Computed values

With r2SCAN, we obtain for NbTaN2 [P-6m2] (on the lattice of NbVN2) an electronic density of states near the Fermi level (within about 0.2 eV) of 0.074 states/eV per atom.
Calculations on Co₃NiCu [No. 160] with PBE yield an electronic density of states near the Fermi level (within about 0.2 eV) of 0.898 states/eV per atom, a spin polarization near the Fermi level of -64.84 % and a max. atomic spin moment m_s of 1.619 μB.
With PBE, we obtain for Zr₂CSn MAX phase an electronic density of states near the Fermi level (within about 0.2 eV) of 0.405 states/eV per atom.
Calculations on La2MnAlO6 [P4/mmm] (at 8 GPa) with r2SCAN yield an electronic density of states near the Fermi level (within about 0.2 eV) of 0.079 states/eV per atom, a spin polarization near the Fermi level of 73.39 % and a max. atomic spin moment m_s of 3.234 μB.
Calculations on dipalladium silicide [No. 189] (at 5 GPa) with optB88-vdW yield an electronic density of states near the Fermi level (within about 0.2 eV) of 0.219 states/eV per atom.
With r²SCAN+D3(BJ), we obtain for GaAlNP [Pm] (+4.5% shear strain between [010] and [100]) an electronic density of states near the Fermi level (within about 0.2 eV) of 0.054 states/eV per atom.
With PBEsol, we obtain for TlGaSSe [No. 123] (on the lattice of TlInSSe) an electronic density of states near the Fermi level (within about 0.2 eV) of 0.559 states/eV per atom and a mean carrier speed at the Fermi energy of 6.407 10⁵ m/s.
Calculations on Hf₃Ta₂ [No. 156] with PBE yield an electronic density of states near the Fermi level (within about 0.2 eV) of 1.339 states/eV per atom.
With LDA, we obtain for TaVS₅ [No. 6] an electronic density of states near the Fermi level (within about 0.2 eV) of 0.487 states/eV per atom.
With LDA, we obtain for ScZrH4 [R-3m] an electronic density of states near the Fermi level (within about 0.2 eV) of 0.259 states/eV per atom.
Calculations on IrCo7 [P-6m2] (+3% biaxial strain in the (0001) plane, other dimensions held) with PBEsol yield an electronic density of states near the Fermi level (within about 0.2 eV) of 1.025 states/eV per atom, a spin polarization near the Fermi level of -44.67 %, a max. atomic spin moment m_s of 1.808 μB, a strain energy per atom of 33.70 meV atom⁻¹ and an avg. in-plane stress (+ = tension) of 16.11 GPa.
Calculations on Heusler MnNi₂Ge [No. 225] with PBE yield an electronic density of states near the Fermi level (within about 0.2 eV) of 0.668 states/eV per atom, a mean carrier speed at the Fermi energy of 4.065 10⁵ m/s, a spin polarization near the Fermi level of -23.78 % and a max. atomic spin moment m_s of 3.440 μB.
Calculations on Mg₂BiTe₂ [No. 194] with LDA yield an electronic density of states near the Fermi level (within about 0.2 eV) of 0.806 states/eV per atom.
Calculations on Zr4CSb4 [I4/mmm] with RPBE yield an electronic density of states near the Fermi level (within about 0.2 eV) of 0.761 states/eV per atom.
With PBE, we obtain for NbSi₄C₃Ge₂ [No. 156] (at 12 GPa) an electronic density of states near the Fermi level (within about 0.2 eV) of 0.344 states/eV per atom.
Calculations on zirconium [No. 225] with LDA yield an electronic density of states near the Fermi level (within about 0.2 eV) of 1.370 states/eV per atom and a mean carrier speed at the Fermi energy of 5.304 10⁵ m/s.
Calculations on Pb₂TiTaO₆ [No. 225] (at 4 GPa) with PBEsol yield an electronic density of states near the Fermi level (within about 0.2 eV) of 0.288 states/eV per atom.
With PBEsol, we obtain for GdBi [Fm-3m] (+1.6% biaxial strain in the (111) plane, other dimensions held) (remark: doubtful: the average over energy may be far from the value at the Fermi level itself, and can even change the other way) an electronic density of states near the Fermi level (within about 0.2 eV) of 0.238 states/eV per atom, a mean carrier speed at the Fermi energy of 3.097 10⁵ m/s and a spin polarization near the Fermi level of -29.06 %.
Calculations on TiMoS₂Se₂ [No. 156] (+1.5% biaxial strain in the (0001) plane) with LDA (remark: doubtful) yield an electronic density of states near the Fermi level (within about 0.2 eV) of 0.239 states/eV per atom.
Calculations on ordered Si₀.₅Ge₀.₂₅Sn₀.₂₅ [No. 160] (+3% biaxial strain in the (10-10) plane) with PBE yield an electronic density of states near the Fermi level (within about 0.2 eV) of 0.082 states/eV per atom, a strain energy per atom of 17.14 meV atom⁻¹ and an avg. in-plane stress (+ = tension) of 3.577 GPa.
Calculations on Mn₂PtNi₅ [No. 65] with PBEsol yield an electronic density of states near the Fermi level (within about 0.2 eV) of 1.050 states/eV per atom, a spin polarization near the Fermi level of 11.26 % and a max. atomic spin moment m_s of 3.163 μB.
Calculations on SnGeSi [No. 74] with PBEsol (remark: doubtful) yield an electronic density of states near the Fermi level (within about 0.2 eV) of 0.073 states/eV per atom.
With PBE, we obtain for NbTi₂MoC₄ [No. 35] an electronic density of states near the Fermi level (within about 0.2 eV) of 0.814 states/eV per atom.
Calculations on ferrous selenide [No. 194] with PBEsol yield an electronic density of states near the Fermi level (within about 0.2 eV) of 1.049 states/eV per atom, a mean carrier speed at the Fermi energy of 2.705 10⁵ m/s, a spin polarization near the Fermi level of -36.80 % and a max. atomic spin moment m_s of 1.750 μB.